Simulation summary

At the optB88-vdW//r2SCAN+rVV10 level, the reaction Al(iBu)3 → Al(iBu)2* + iBu* (Al(iBu)3 = triisobutylaluminium) at a full inhibitor layer of (dimethylamino)trimethylsilane (bound by SiMe3(NMe2) → SiC5H14N* + ½ H2; 2.0 per nm²) on bare W(110) surface (1.48 nm² periodic slab model) (remark: not checked against measurements; from a constrained structure, not a true saddle; the inhibitors move aside, over an unknown barrier) shows an apparent activation energy relative to the separated reactants of 0.82 eV, an activation energy E_a referenced to the adsorbed state of 1.87 eV and an inhibitor-induced shift in transition-state energy (inhibited minus uninhibited surface, each at its best site) of 3.38 eV.

According to r2SCAN+rVV10, the reaction [C6H6N]* + MoO2Cl2 → Cl* + [C6H6N]MoO2Cl at a full inhibitor layer of aniline (bound by aniline → C6H6N* + ½ H2; 3.9 per nm²), less one molecule per cell, on Mo(110), with half a layer of O in threefold hollows (2×1) (1.82 nm² cell) (remark: not checked against measurements; a lower path may exist; the top may be a constrained point on the way into the layer) has an apparent activation energy relative to the separated reactants of -0.32 eV.

At the rev-vdW-DF2//r2SCAN+rVV10 level, the reaction Ru(tmm)(CO)3 → Ru(tmm)(CO)2* + CO (Ru(tmm)(CO)3 = tricarbonyl(trimethylenemethane)ruthenium) at a full inhibitor layer of aniline (bound by aniline → C6H6N* + H*; 2.7 per nm²), less one molecule per cell, on pristine amorphous Al2O3 (1.11 nm² periodic slab model) (remark: not checked against measurements; an unconfirmed saddle; one patch of a glass that a learned potential made) shows an apparent activation energy relative to the separated reactants of 1.27 eV, an activation energy E_a referenced to the adsorbed state of 2.13 eV and an inhibitor-induced shift in transition-state energy (inhibited minus uninhibited surface, each at its best site) of 1.07 eV.

At the optB88-vdW//r2SCAN+rVV10 level, the reaction [C7H8N]* + MoO2Cl2 → Cl* + [C7H8N]MoO2Cl at a full inhibitor layer of p-toluidine (bound by toluidine → C7H8N* + ½ H2; 5.6 per nm²), less one molecule per cell, on bare (100) face of TiN (1.78 nm² periodic slab model) (remark: not checked against measurements; from a constrained structure, not a true saddle; the top may be a constrained point on the way into the layer) shows an apparent activation energy relative to the separated reactants of 1.39 eV.

At the r2SCAN+rVV10 level, the reaction SiH(NMe2)3 → Si(NMe2)3* + H* (SiH(NMe2)3 = tris(dimethylamino)silane) at a full inhibitor layer of butanethiol (bound by BuSH → C4H9S* + ½ H2; 5.7 per nm²) on bare Ru(0001) surface (1.57 nm² periodic slab model) (remark: not checked against measurements; from a constrained structure, not a true saddle; the inhibitors move aside, over an unknown barrier) shows an apparent activation energy relative to the separated reactants of 5.29 eV and an activation energy E_a referenced to the adsorbed state of 5.84 eV.

At the ωB97M-V//r2SCAN+rVV10 level, the reaction N-[C6H12BO2]* + HfCl4 → N-HfCl3* + [C6H12BO2]Cl at a full inhibitor layer of pinacolborane (bound by HBpin + H* → BC6H12O2* + H2; 1.7 per nm²), less one molecule per cell, on amorphous Si3N4 with 4.3 NH2 and 4.3 NH per nm² (1.16 nm² cell) (remark: not checked against measurements; its edge-sharing tetrahedra may be unusually reactive; one patch of a glass that a learned potential made; the slab has a lower form) shows an apparent activation energy relative to the separated reactants of 0.04 eV, an activation energy E_a referenced to the adsorbed state of 2.25 eV, a reaction energy from the separated reactants to the adsorbed products of -0.68 eV and a reaction energy from the separated reactants to the separated products of 0.13 eV.

At the HSE06-D3(BJ)//r2SCAN+rVV10 level, the reaction O-H* + Y(MeCp)3 → O-Y(MeCp)2* + MeCpH (Y(MeCp)3 = tris(methylcyclopentadienyl)yttrium) at a full inhibitor layer of (dimethylamino)trimethylsilane (bound by SiMe3(NMe2) + H* → SiC3H9* + C2H7N; 2.5 per nm²) on OH-terminated amorphous HfO2 (6.7 OH nm⁻²) (1.19 nm² periodic slab model) (remark: not checked against measurements; a surface atom is drawn up, over an unknown barrier; an unconfirmed saddle; one patch of a glass that a learned potential made) shows an apparent activation energy relative to the separated reactants of 1.70 eV, an activation energy E_a referenced to the adsorbed state of 2.71 eV and an inhibitor-induced shift in transition-state energy (inhibited minus uninhibited surface, each at its best site) of 2.74 eV.

According to ωB97M-V//r2SCAN+rVV10, the reaction O-H* + RuCpEt(CO)2 → O-RuEt(CO)2* + CpH (RuCpEt(CO)2 = dicarbonyl(cyclopentadienyl)(ethyl)ruthenium) at a full inhibitor layer of acetic acid (bound by AcOH + OH* → C2H3O2* + H2O; 3.4 per nm²) on OH-terminated amorphous SiO2 (4.1 OH nm⁻²) (1.45 nm² periodic slab model) (remark: not checked against measurements; one patch of a glass that a learned potential made; the slab has a lower form) has an apparent activation energy relative to the separated reactants of 1.94 eV, an activation energy E_a referenced to the adsorbed state of 2.73 eV, an inhibitor-induced shift in transition-state energy (inhibited minus uninhibited surface, each at its best site) of 1.36 eV, a reaction energy from the separated reactants to the adsorbed products of 0.67 eV and a reaction energy from the separated reactants to the separated products of 1.02 eV.

At the r2SCAN+rVV10 level, the reaction [C4H7O]* + Hf(NMe2)4 → NMe2* + [C4H7O]Hf(NMe2)3* (Hf(NMe2)4 = tetrakis(dimethylamido)hafnium) at a full inhibitor layer of butanal (bound by butanal → C4H7O* + ½ H2; 5.4 per nm²), less one molecule per cell, on bare Pt(111) surface (1.67 nm² periodic slab model) (remark: not checked against measurements; from a constrained structure, not a true saddle; the reference layer relaxed to a lower form) shows an apparent activation energy relative to the separated reactants of 0.29 eV and an activation energy E_a referenced to the adsorbed state of 1.09 eV.

At the r2SCAN+rVV10 level, the reaction [C4H9S]* + Hf(MeCp)2Me2 → Me* + [C4H9S]Hf(MeCp)2Me (Hf(MeCp)2Me2 = dimethylbis(methylcyclopentadienyl)hafnium) at a full inhibitor layer of butanethiol (bound by BuSH → C4H9S* + ½ H2; 6.1 per nm²), less one molecule per cell, on bare Cu(111) surface (1.48 nm² periodic slab model) (remark: not checked against measurements; an inhibitor lifts off the surface, over an unknown barrier; from a constrained structure, not a true saddle) shows an apparent activation energy relative to the separated reactants of 3.50 eV and an activation energy E_a referenced to the adsorbed state of 4.17 eV.

According to rev-vdW-DF2//r2SCAN+rVV10, the reaction Ru(EtCp)2 → Ru(EtCp)* + EtCp* (Ru(EtCp)2 = bis(ethylcyclopentadienyl)ruthenium) at a full inhibitor layer of (dimethylamino)trimethylsilane (bound by SiMe3(NMe2) → SiC5H14N* + ½ H2; 1.9 per nm²), less one molecule per cell, on bare Ir(111) (1.59 nm² cell) (remark: not checked against measurements; from a constrained structure, not a true saddle) has an apparent activation energy relative to the separated reactants of -0.73 eV, an activation energy E_a referenced to the adsorbed state of 0.39 eV and an inhibitor-induced shift in transition-state energy (inhibited minus uninhibited surface, each at its best site) of 1.18 eV.

At the optB88-vdW//r2SCAN+rVV10 level, the reaction Ru(EtCp)2 → C14H17Ru* + H* (by C-H scission, on the surface's metal atoms; Ru(EtCp)2 = bis(ethylcyclopentadienyl)ruthenium) at a full inhibitor layer of (dimethylamino)trimethylsilane (bound by SiMe3(NMe2) → SiC5H14N* + ½ H2; 2.0 per nm²), less one molecule per cell, on bare tetragonal W2N(001), of the β-Mo2N type (1.46 nm² cell) (remark: not checked against measurements; an unconfirmed saddle; its electronic state is in doubt; the slab has a lower form) shows an apparent activation energy relative to the separated reactants of -0.45 eV, an activation energy E_a referenced to the adsorbed state of 0.44 eV and an inhibitor-induced shift in transition-state energy (inhibited minus uninhibited surface, each at its best site) of 2.96 eV.